DFT results

hexagonal Ru [P6$_{3}$/mmc], S atom adsorption on the (0001) surface, unreconstructed, with the A step (close-packed, with a square microfacet), on the vicinal (01-19) surface with terraces 10.5 Å wide on average, between A and B steps in turn, one S per 8.1 Å of step, with S at the step, in an fcc hollow, bonded to 1 Ru of the step's edge and 2 Ru of the terrace by DFT-PBEsol (remark: not checked against measurements; on a coarse k-mesh; may be a saddle) -> energy above the most favorable binding site at the step 0.53 eV